Computed values

Calculations on a neutral germanium-on-indium antisite defect in Ge2BiInTe5 in P3m1, No. 156 (relative to the pure elements, supercell of 36 atoms) with HSE06 hybrid DFT (remark: doubtful: it includes the strain energy of another functional's geometry) yield an E_f of 0.3 eV.
Calculations on a neutral Ga-on-Ti antisite in TiGa6 in P63/mmc (28-atom cell, Ga-rich) with r2SCAN meta-GGA yield an E_f of 1.6 eV.
With DFT-LDA, we obtain for a neutral titanium-on-platinum antisite defect in TiTcPtAl in F-43m, No. 216 (relative to the pure elements, supercell of 32 atoms) (remark: doubtful: it includes the strain energy of another functional's geometry) an E_f of 1.9 eV.
Calculations on a neutral O vacancy (site 1 of 6) in Mg2CuTeO6 in P1 (30-atom cell, from the pure elements) with r2SCAN meta-GGA yield an E_f of 3.0 eV.
With PET-OMAD-S (machine-learned potential), we obtain for a neutral vacancy on the zirconium sublattice in ZrRhAs in P31m, No. 157 (relative to the pure elements, supercell of 27 atoms) an E_f of 2.2 eV.
Calculations on a neutral vacancy on the cobalt sublattice (11-fold site) in CaCo6Sb4 in P-6m2, No. 187 (relative to the pure elements, supercell of 33 atoms) with r2SCAN+rVV10 (remark: doubtful: it includes the strain energy of another functional's geometry) yield an E_f of 0.4 eV.
Calculations on a neutral Hg-on-Zn antisite (site 4 of 4) in HgZn2SeTe2 in P3m1 (36-atom cell, from the pure elements) with HSE06 hybrid DFT (remark: doubtful: it includes the strain energy of another functional's geometry) yield an E_f of 0.9 eV.
Calculations on a neutral copper-on-phosphorus antisite defect in YCuP in P6_3/mmc, No. 194 (relative to the pure elements, supercell of 24 atoms) with MACE-MPA-0 (machine-learned potential) yield an E_f of 2.6 eV.